Simulation summary

Cu1 P1 Zr3 (space group Cmcm); HSE06; density of states within about 0.2 eV of the Fermi energy 0.611 states/eV per atom
Bi1 Se6 Sr2 Ti1 (space group R-3); r²SCAN-L (remark: doubtful: the average over energy may be far from the value at the Fermi level itself, and can even change the other way); density of states within about 0.2 eV of the Fermi energy 0.661 states/eV per atom